At the DFT-r2SCAN level, WH$_{2}$ (P6$_{3}$mc) shows a net spin moment of 0.00 μB/atom.

At the DFT-r2SCAN level, LuInGa2O6 (Cm) shows a net spin moment of 0.00 μB/atom.